Q: What does optB86b-vdW give for orthorhombic HfTi<sub>2</sub>MoSi<sub>4</sub> (Pmmm, orthorhombic)?
A: The calculated band gap is 0.00 eV.

Task: estimate the HSEsol result for trigonal W<sub>2</sub>SeTe<sub>3</sub> (P3m1, trigonal) ((0001) in-plane biaxial strain of +1.2%).
Answer: calculated band gap 0.92 eV

Q: What does PBEsol give for NaScBi2As2 (Pm) (on the lattice of NaScBi2Sb2)?
A: The calculated band gap is 0.00 eV.

Task: estimate the GFN1-xTB (tight binding) result for trigonal W<sub>2</sub>Mo<sub>2</sub>SSe<sub>7</sub> (P3m1, trigonal) ((0001) in-plane biaxial strain of -1.5%).
Answer: calculated band gap 0.99 eV

Task: estimate the HSE06@PBE result for orthorhombic AgLiS (Cmcm, orthorhombic) ((010) in-plane biaxial strain of +2%).
Answer: calculated band gap 2.39 eV

Q: What does PBEsol give for trigonal Ti<sub>4</sub>Mo<sub>2</sub>CN (P-3m1, trigonal)?
A: The calculated band gap is 0.00 eV.

Q: What does GW (G₀W₀@PBE) give for tetragonal BaLi<sub>2</sub>Se<sub>2</sub> (I4/mmm, tetragonal)?
A: The calculated band gap is 2.87 eV.

Task: estimate the LDA result for LuNbP2I2 (Pm).
Answer: calculated band gap 0.98 eV

Task: estimate the PBE result for monoclinic PtPdSe<sub>2</sub>S<sub>2</sub> (P2<sub>1</sub>/c, monoclinic) ((001) in-plane biaxial strain of -0.8%) (remark: doubtful: it relaxed to a cell whose proportions differ from the given one's by over 8%).
Answer: calculated band gap 0.68 eV

Q: What does PW91 give for rhombohedral Li<sub>2</sub>TaNbO<sub>6</sub> (R-3, rhombohedral) (+2% uniaxial deformation along [1-100])?
A: The calculated band gap is 2.63 eV.

Task: estimate the HSE06@PBE result for trigonal CdZnSeTe (P3m1, trigonal).
Answer: calculated band gap 1.54 eV

Task: estimate the HSE06 result for a sheet of iron monotelluride.
Answer: calculated band gap 0.00 eV